DFT results

With MACE-MPA-0 (machine-learned potential), we obtain for Y3Ni2Zn3 in P-62m a B_0 of 69 GPa.